Calculated properties

We ran rev-vdW-DF2 on LiSn2As2 (No. 160) and found that its net magnetic moment is 0.00 μB/atom.
When Ru2WO6 (I41/amd) is calculated with r2SCAN meta-GGA, the net magnetic moment is 0.00 μB/atom.
When ZrNiAsH (No. 187) is calculated with r2SCAN meta-GGA, the net magnetic moment is 0.00 μB/atom.
We ran HSE06+D3 on ZrN2O5 (P-1) and found that its net magnetic moment is 0.00 μB/atom.